Crystal	Space group	Method	Result
orthorhombic Ti5TaAl2	Pbam	r2SCAN	states at Fermi level with spin-orbit coupling 0.77 per eV per atom; cohesive energy with spin-orbit coupling 4.99 eV/atom
tetragonal Ba2Au4In3Sn	P-4m2	r2SCAN	states at Fermi level with spin-orbit coupling 0.55 per eV per atom
cubic CaLaAgSn	F-43m	r2SCAN	states at Fermi level with spin-orbit coupling 0.31 per eV per atom
TiPt2Zn2	C2/m	r2SCAN	states at Fermi level with spin-orbit coupling 0.46 per eV per atom; cohesive energy with spin-orbit coupling 4.24 eV/atom
ScPt2Al4	Pnma	r2SCAN	states at Fermi level with spin-orbit coupling 0.43 per eV per atom; cohesive energy with spin-orbit coupling 5.08 eV/atom
Sc4Sb3S	Cmmm	r2SCAN	states at Fermi level with spin-orbit coupling 0.30 per eV per atom
Rh6IrZn	P4/mmm	r2SCAN	states at Fermi level with spin-orbit coupling 0.87 per eV per atom; cohesive energy with spin-orbit coupling 5.03 eV/atom
tetragonal SrAu4Ga8Si	P4mm	r2SCAN	states at Fermi level with spin-orbit coupling 0.30 per eV per atom
monoclinic BaPtSi	P21/c	r2SCAN	states at Fermi level with spin-orbit coupling 0.37 per eV per atom
Sc5TaRu6	Cmmm	r2SCAN	states at Fermi level with spin-orbit coupling 0.58 per eV per atom; cohesive energy with spin-orbit coupling 5.98 eV/atom
orthorhombic ScZrPt4Si2	Amm2	r2SCAN	states at Fermi level with spin-orbit coupling 0.29 per eV per atom; cohesive energy with spin-orbit coupling 6.10 eV/atom
hexagonal Ta4C2SbP	P-6m2	r2SCAN	states at Fermi level with spin-orbit coupling 0.40 per eV per atom
Hf3TaZn2	P4/mmm	r2SCAN	states at Fermi level with spin-orbit coupling 0.72 per eV per atom; cohesive energy with spin-orbit coupling 4.88 eV/atom
tetragonal BaCu2Sb3	I4/mmm	r2SCAN+rVV10	states at Fermi level with spin-orbit coupling 0.25 per eV per atom
monoclinic K3Np2HfS6	C2/m	r2SCAN+rVV10	states at Fermi level with spin-orbit coupling 0.34 per eV per atom
orthorhombic ScHf5Zn6	Immm	r2SCAN	states at Fermi level with spin-orbit coupling 0.54 per eV per atom; cohesive energy with spin-orbit coupling 3.83 eV/atom